Simulation summary

[DD-RSH-CAM] tetragonal PbTiO₃ in P4mm, F at an interstitial site (remark: the guest may have taken a host atom's site): dNN(F–Ti) at q = +2 = 1.84 Å, dNN(F–Ti) at q = +1 = 1.85 Å
[r²SCAN] chlorine impurity at the (101̄2)[12̄10] symmetric tilt boundary in hexagonal close-packed ruthenium, one segregated atom for every 0.69 nm² of boundary (remark: only its sign was checked against measurements): Rice-Wang embrittlement energy per solute atom, signed negative for embrittlers and positive for cohesion enhancers, solute not redistributed after cleavage = -4.26 eV, change in work of separation per area, solute retained at the site exposed by cleavage = -1.00 J m-2
[rev-vdW-DF2//r²SCAN+rVV10] amorphous HfO₂ with 6.7 OH/nm², reaction [CH3S]* + Hf(NMe2)4 → NMe2* + [CH3S]Hf(NMe2)3 (Hf(NMe2)4 = tetrakis(dimethylamido)hafnium) at a full inhibitor layer of methanethiol (bound by MeSH + OH* → CH3S* + H2O; 3.3 per nm²), 1.19 nm² supercell (remark: not checked against measurements; one patch of a glass that a learned potential made): energy of the adsorbed products relative to the separated reactants = -0.71 eV
[scalar-relativistic r²SCAN] isolated neutral Ca–Lu diatomic system, energetically lowest electronic state obtained: energy separation of the two lowest-lying electronic configurations found at an internuclear distance of 2.6 Å = 0.74 eV, energy separation of the two lowest-lying electronic configurations found at an internuclear distance of 2.8 Å = 0.55 eV